DFT results

[DD-PBE0] one added water molecule (whole or as two hydroxyls) in amorphous In-Zn oxide (In:Zn = 1:2), at a site beside a void where it rests at charge 0 as two hydroxyls, with O bonded to Zn at 1.95 Å, In at 2.19 Å, Zn at 2.29 Å, and O bonded to Zn at 1.96 Å, Zn at 1.98 Å, Zn at 2.46 Å, Fermi level at the conduction band minimum, against water vapour (remark: a learned potential made the glass; not checked against measurements, and a related check on crystals missed; without dispersion; one site in one model): defect formation energy, q = 0 = -0.77 eV
[DD-PBE0] (H₂)_i in amorphous In–Ga–Zn–O (In:Ga:Zn = 10:1:1), averaged over sites bordering voids, Fermi level at the bottom of the conduction band, H₂ gas as reference (remark: a learned potential made the glass; not checked against measurements): defect formation energy ΔE_f (charge state 0, H₂ not dissociated) = 0.27 eV
[rev-vdW-DF2] Si-terminated TiSi(210) slab with TiCl adsorbed (bulk axes b < c < a) (remark: this method missed its lab check): E_form (ref. Ti(s), HCl(g), H₂(g)) = -1.40 eV
[RPBE//rev-vdW-DF2] Ti(N(CH3)2)Cl adsorbed on Al-terminated Al3Ti(110) (remark: the same calculation in rev-vdW-DF2 missed its lab check; the program warned about an electronic state): formation energy relative to Ti(s), CH₄(g), NH₃(g), HCl(g) and H₂(g) = 0.02 eV
[optB88-vdW//rev-vdW-DF2] SiH₃SiH on the Si-terminated (111) surface of CoSi₂ (remark: the same calculation in rev-vdW-DF2 missed its lab check): formation energy relative to SiH₄(g) and H₂(g) = -0.81 eV
[RPBE//rev-vdW-DF2] ring-closed CH₂CH₂CH₂CHCHCH adsorbed on the silicon-terminated (110) face of Mo₅Si₃ (remark: the same calculation in rev-vdW-DF2 missed its lab check): formation energy relative to CH₄(g) and H₂(g) = 6.55 eV
[rev-vdW-DF2] CH₂(ads) on θ-CuAl₂(001) (Al-term., 8.2 CH₃/nm² preadsorbed), supercell area of 1.46 nm² (remark: this method missed its lab check on clean surfaces; the surface itself rearranges; the layer rearranges into a higher form than its reference, and a lower one may exist): formation energy relative to CH₄(g) and H₂(g) = 1.52 eV, adsorption energy relative to that on the clean surface (positive = destabilized) = 1.27 eV
[HISS] an O vacancy near the interface of ZrO2/SiO2 on Si(001), 2.2 Å into the amorphous SiO2 from interface 1, the upper (001) face of Si against SiO2, at a site bonded to 2 Si, Fermi level at the VBM of Si, against O2 molecules (remark: one site in one model; not converged with the cell's size; not checked against measurements): formation energy (q = +2) = 7.42 eV, formation energy (q = +1) = 6.80 eV
[RPBE//rev-vdW-DF2] W(N(CH3)2)2 adsorbed on Si-terminated tetragonal WSi2(112) (remark: the same calculation in rev-vdW-DF2 missed its lab check): formation energy ΔE_f with respect to solid tungsten and gaseous CH₄, NH₃ and H₂ = 4.06 eV
[DD-PBE0] N on O's site in amorphous In-Ga oxide (In:Ga = 1:5), at an O site originally bonded to Ga at 1.84 Å, Ga at 1.90 Å, Ga at 1.98 Å, Fermi level at the conduction band minimum, against ½N2 and ½O2 (remark: a learned potential made the glass; not checked against measurements, and a related check on crystals missed; one site in one model; includes a lasting rearrangement of the glass): defect formation energy, q = -1 = 2.98 eV
[optB88-vdW//rev-vdW-DF2] cyclo[C(O)CHCHCHCHCHCHCH]* on Cu(111) (remark: the same calculation in rev-vdW-DF2 missed its lab check): reaction energy to form it from the gases H₂O, CH₄ and H₂ = 9.65 eV
[RPBE//rev-vdW-DF2] Ru(tmm) adsorbed on Ru(0001), tmm: trimethylenemethane (remark: the same calculation in rev-vdW-DF2 missed its lab check): E_form (ref. Ru(s), CH₄(g), H₂(g)) = 5.45 eV